Computed values

With r2SCAN, we obtain for Ni3AuSb8 (R-3) a V/N of 21.6 Å³ per atom.